Calculated properties

Q: What does r²SCAN+rVV10 give for a loss peak (mostly the O-H stretch of hydrogen-bonded OH bonded to two Hf) in the infrared difference spectrum (after less before, reacting groups only, field normal to the surface, 20 cm-1 line width) of the step O-H* + MoO2Cl2 → O-MoO2Cl* + HCl on OH-terminated amorphous HfO2 (6.7 OH nm⁻²) (computational cell 1.2 nm² in area) (remark: not checked against measurements; one small patch, and a learned potential made the glass; the product may have lower forms)?
A: The IR intensity loss per cell (equivalent single line of the same peak height) is 9.8 km/mol.

Q: What does r²SCAN+rVV10 give for a loss peak (mostly the Si-H stretch of SiH bonded to three Si) in the infrared difference spectrum (after less before, reacting groups only, field normal to the surface, 20 cm-1 line width) of the step Ge2H6(g) → GeH3* + GeH3* (at two bonded surface atoms (bare Si and bare Ge)) on otherwise H-covered Si(110) (1.3 nm² cell) (remark: not checked against measurements; the product may have lower forms)?
A: The IR intensity loss per cell (equivalent single line of the same peak height) is 18 km/mol.

Task: estimate the r²SCAN+rVV10 result for a loss peak (mostly the O-H stretch of hydrogen-bonded OH bonded to Si) in the infrared difference spectrum (after less before, reacting groups only, field normal to the surface, 20 cm-1 line width) of the step O-Ru(C5H5)* + HCOOH → O-Ru(O2CH)* + CpH (earlier: RuCp2 binds at O-H and loses Cp as CpH) on Q³ α-cristobalite SiO2(101) surface (4.9 SiOH nm⁻²) (computational cell 1.6 nm² in area) (remark: not checked against measurements; the product may have lower forms).
Answer: IR intensity loss per cell (equivalent single line of the same peak height) 19 km/mol